DFT results

compound; symmetry; theory; energy of formation [eV per atom]
La₆Al₁₁NbO₂₈; C2; r²SCAN; -3.5